Simulation summary

1. NiO on the (111) surface of nickel: rev-vdW-DF2 (remark: this method missed its lab check on binding energies) harmonic free energy of adsorption at 10 Pa and 200 °C -2.83 eV, harmonic free energy of adsorption at 10 Pa and 300 °C -2.58 eV, harmonic free energy of adsorption at 10 Pa and 400 °C -2.32 eV
2. Al(CH3CH(CH2)CH3)Cl2 on the Al-terminated RuAl(100) surface: optB88-vdW//rev-vdW-DF2 (remark: the same calculation in rev-vdW-DF2 missed its lab check on binding energies) harmonic free energy of adsorption at 10 Pa and 200 °C -1.02 eV, harmonic free energy of adsorption at 10 Pa and 300 °C -0.73 eV, harmonic free energy of adsorption at 10 Pa and 400 °C -0.44 eV
3. CH3OH adsorbed on Mo(110): r²SCAN+rVV10//rev-vdW-DF2 (remark: the same calculation in rev-vdW-DF2 missed its lab check on binding energies) harmonic free energy of adsorption at 10 Pa and 200 °C 0.21 eV, harmonic free energy of adsorption at 10 Pa and 300 °C 0.44 eV, harmonic free energy of adsorption at 10 Pa and 400 °C 0.67 eV
4. AlH(CH3)Br adsorbed on Al-terminated Al3Ti(110): optB88-vdW//rev-vdW-DF2 (remark: the same calculation in rev-vdW-DF2 missed its lab check on binding energies) harmonic free energy of adsorption at 10 Pa and 200 °C -0.47 eV, harmonic free energy of adsorption at 10 Pa and 300 °C -0.20 eV, harmonic free energy of adsorption at 10 Pa and 400 °C 0.07 eV
5. SiO adsorbed on the Al-terminated Al3Ta(110) surface: RPBE//rev-vdW-DF2 (remark: the same calculation in rev-vdW-DF2 missed its lab check on binding energies) harmonic free energy of adsorption at 10 Pa and 200 °C -0.44 eV, harmonic free energy of adsorption at 10 Pa and 300 °C -0.20 eV, harmonic free energy of adsorption at 10 Pa and 400 °C 0.05 eV
6. Al(N(CH3)2)2(acac) adsorbed on the Al/Ir-terminated IrAl(110) surface, acac: acetylacetonate: r²SCAN+rVV10//rev-vdW-DF2 (remark: the same calculation in rev-vdW-DF2 missed its lab check on binding energies) harmonic free energy of adsorption at 10 Pa and 200 °C -1.27 eV, harmonic free energy of adsorption at 10 Pa and 300 °C -0.88 eV, harmonic free energy of adsorption at 10 Pa and 400 °C -0.49 eV
7. cyclo[C(CH2CH3)CH2CH2CH2CH2CH] adsorbed on Ru(0001): optB88-vdW//rev-vdW-DF2 (remark: the same calculation in rev-vdW-DF2 missed its lab check on binding energies) harmonic free energy of adsorption at 10 Pa and 200 °C -0.15 eV, harmonic free energy of adsorption at 10 Pa and 300 °C 0.14 eV, harmonic free energy of adsorption at 10 Pa and 400 °C 0.42 eV
8. Al(Me-amd)(C2H5)2 adsorbed on Al-terminated θ-CuAl2(001), Me-amd: N,N'-dimethylacetamidinate: r²SCAN+rVV10//rev-vdW-DF2 (remark: the same calculation in rev-vdW-DF2 missed its lab check on binding energies) harmonic free energy of adsorption at 10 Pa and 200 °C -0.25 eV, harmonic free energy of adsorption at 10 Pa and 300 °C 0.12 eV, harmonic free energy of adsorption at 10 Pa and 400 °C 0.48 eV
9. HCOOH on the (211) surface of rhodium: optB88-vdW//rev-vdW-DF2 (remark: the same calculation in rev-vdW-DF2 missed its lab check on binding energies) harmonic free energy of adsorption at 10 Pa and 200 °C 0.15 eV, harmonic free energy of adsorption at 10 Pa and 300 °C 0.39 eV, harmonic free energy of adsorption at 10 Pa and 400 °C 0.63 eV
10. CH2CNH adsorbed on Hf/N-terminated HfN(100): r²SCAN+rVV10//rev-vdW-DF2 (remark: the same calculation in rev-vdW-DF2 missed its lab check on binding energies) harmonic free energy of adsorption at 10 Pa and 200 °C -1.65 eV, harmonic free energy of adsorption at 10 Pa and 300 °C -1.37 eV, harmonic free energy of adsorption at 10 Pa and 400 °C -1.09 eV
11. CH3C(CH2)NC(CH3)NCCH2 adsorbed on Ni-terminated δ-Ni2Si(100) (axes b < a < c): optB88-vdW//rev-vdW-DF2 (remark: the same calculation in rev-vdW-DF2 missed its lab check on binding energies) harmonic free energy of adsorption at 10 Pa and 200 °C -1.71 eV, harmonic free energy of adsorption at 10 Pa and 300 °C -1.36 eV, harmonic free energy of adsorption at 10 Pa and 400 °C -1.00 eV
12. (111)-oriented Al3Sc with Al(CH3CH(CH2)CH3)2Br adsorbed on its Al/Sc-terminated surface: rev-vdW-DF2 (remark: this method missed its lab check on binding energies) harmonic free energy of adsorption at 10 Pa and 200 °C -0.48 eV, harmonic free energy of adsorption at 10 Pa and 300 °C -0.17 eV, harmonic free energy of adsorption at 10 Pa and 400 °C 0.13 eV